Compound  Symmetry  Theory  Remark  Formation energy [eV per atom]  experimental value
monoclinic beryllium magnesium cadmium selenide Be3Mg2CdSe6  C2, No. 5  r2SCAN meta-GGA  -  -1.0  -
orthorhombic magnesium yttrium gallium oxide MgYGaO4  Imma, No. 74  r2SCAN meta-GGA  -  -2.9  -
MgY2Te4  R-3m  r²SCAN+D3(BJ)  -  -1.4  -
monoclinic barium zinc fluoride BaZnF5  C2/c, No. 15  r2SCAN meta-GGA  -  -2.8  -
trigonal copper aluminum silicide Cu2AlSi2  P-3m1, No. 164  r2SCAN meta-GGA  -  0.1  -
MgWRh2  P4/mmm  TM  -  -0.3  -
trigonal tantalum titanium nitride TaTiN  P-3m1, No. 164  OFR2  -  -1.2  -
trigonal Ru-Cu-Al compound RuCuAl4  P3m1, No. 156  HSE06 hybrid DFT  doubtful: it includes the strain energy of another functional's geometry  0.0  -
In3Al2NAs4  R3m  DFT (PBEsol)  -  -0.1  -
C15 TiCo2  Fd-3m, No. 227  WC  -  -0.3  -
rhombohedral Ti-Ru-Cu compound Ti3Ru4Cu  R-3m, No. 166  SCAN  -  -0.6  -
rhombohedral Pb4Ge3Sn  R3m, No. 160  PET-OMat-S (machine-learned potential)  -  0.2  -
B2NP  P-4m2  HSE06 hybrid DFT  -  -0.4  -
tetragonal Al-Cu compound AlCu3  P4/mmm, No. 123  PET-OMat-S (machine-learned potential)  -  -0.2  AlCu3 (phase not stated): formation enthalpy -16.8 kcal/mol (298 K)
tetragonal silver cadmium indium oxide AgCd2InO4  I-42m, No. 121  SevenNet-0+D3(BJ) (machine-learned potential)  -  -1.0  -
tetragonal tungsten nickel aluminum germanide W2Ni4Al3Ge3  I4/mmm, No. 139  DFT (PBEsol)  -  -0.1  -